Q: What does PBEsol give for Cu/Cu(100), single adatom at a close-packed step with alternating Cu and Mn edge atoms (remark: the added element's arrangement is assumed)?
A: The distance to the nearest Cu atom (at the step's foot) is 2.37 Å, the Bader charge (at the step's foot) is -0.03 e and the magnitude of its Hirshfeld spin moment (at the step's foot) is 0.00 μB.